Calculated properties

In4Al4PNAs6 in I-42m by HSE06 (remark: doubtful: it includes the strain energy of another functional's geometry) => mixing enthalpy with respect to P-4m2 In2Al2PAs3 and P-4m2 In2Al2NAs3 -6.770 meV atom⁻¹